Computed values

MgCdSnSiO6 (R3), neutral Mg vacancy, 70-atom cell by PBEsol → net μ_spin per cell 2 μB, maximum local spin moment 0.093 μB
Mg2GeSiN4 (Pc), C substituting for N (site 4 of 4), 1 in 16 by PBE → net μ_spin per cell 1 μB, maximum local spin moment 0.783 μB
cubic STO, Bi on the Ti site, on 1 of 8 sublattice sites by PBEsol+U (remark: doubtful) → net μ_spin per cell 0.407 μB, maximum local spin moment 0.093 μB
gallium aluminum nitride GaAl3N4 (P-43m, No. 215), Si on the N site, on 1 of 16 sublattice sites by LDA → net μ_spin per cell 1 μB, maximum local spin moment 0.195 μB
calcite-type indium orthoborate, neutral missing In atom, 40-atom host supercell by r2SCAN → net μ_spin per cell 2.999 μB, maximum local spin moment 0.292 μB
TiSiO4 (titanium orthosilicate) (P2/c, No. 13), N on the O site (next to 2 Si and 1 Ti), with 4.17% nitrogen by PBEsol → net μ_spin per cell 1 μB, maximum local spin moment 0.528 μB
barium strontium titanium oxide BaSrTiO4 (I4mm, No. 107), neutral missing Ba atom, 35-atom host supercell by r2SCAN → net μ_spin per cell 2 μB, maximum local spin moment 0.160 μB
CeAsS (P4/nmm), Se substituting for S, 25% Se by revPBE (remark: doubtful) → net μ_spin per cell 3.171 μB
chromium gallium oxide CrGaO3 (R32, No. 155), neutral Ga-on-Cr antisite, 40-atom host supercell by PBEsol → net μ_spin per cell 3 μB, maximum local spin moment 2.701 μB
quadruple perovskite SrCu3Sn4O12, Ag on the Cu site, on 1 of 6 sublattice sites by PBE (remark: doubtful) → net μ_spin per cell 4 μB
wolframite indium tantalate, neutral missing In atom, 24-atom host supercell by PBEsol → net μ_spin per cell 3 μB, maximum local spin moment 0.536 μB
LiNbO3-type manganese metastannate, Bi on the Sn site, on 1 of 8 sublattice sites by PBEsol → net μ_spin per cell 0.991 μB, maximum local spin moment 3.917 μB